* unsaturated As bond with As, Ga and In back-bonds, one each, near the interface of Al2O3 on As-terminated In0.5Ga0.5As(001), 1.4 Å into the In0.5Ga0.5As from interface 2, the lower As-terminated (001) face of In0.5Ga0.5As against Al2O3, total charge 0, reaction: among the atoms of As• + H2S, a step that forms As-S: HSE06 (remark: one path at one site in one model; the start was held apart, and is no minimum; not checked against measurements) energy of reaction (final minus initial state) -0.32 eV